Simulation summary

When trigonal SrTaSbO6 (space group P-31c) is calculated with r2SCAN, the energy above hull is 54 meV/atom, the cohesive energy is 5.89 eV/atom, the density is 6.18 g/cm³ and the formation energy with spin-orbit coupling is -2.629 eV/atom.
When conduction-band electrons in tetragonal Bi2PdO4 (space group P4/ncc) is calculated with HSE06 with spin–orbit coupling, the Seebeck coefficient at 900 K (doping 1e+18 per cm³) is -655 μV/K, the Seebeck coefficient at 900 K (doping 1e+19 per cm³) is -459 μV/K, the Seebeck coefficient at 900 K (doping 1e+20 per cm³) is -265 μV/K and the Seebeck coefficient at 900 K (doping 1e+21 per cm³) is -93 μV/K.
We ran HSE06 with spin–orbit coupling on holes in the valence band of orthorhombic BaSrMgAsP (space group Cmc2_1) and found that its highest power factor over relaxation time (300 K) is 6.7 ×10¹⁰ W/(m K² s), its highest power factor over relaxation time (600 K) is 21 ×10¹⁰ W/(m K² s) and its highest power factor over relaxation time (900 K) is 33 ×10¹⁰ W/(m K² s).
When cotunnite-type CaF2 is calculated with r2SCAN, the rms displacement at 298 K (Ca, a) is 0.086 Å, the rms displacement at 298 K (Ca, b) is 0.089 Å, the rms displacement at 298 K (Ca, c) is 0.087 Å, the rms displacement at 298 K (F, a) is 0.101 Å, the rms displacement at 298 K (F, b) is 0.105 Å and the rms displacement at 298 K (F, c) is 0.100 Å.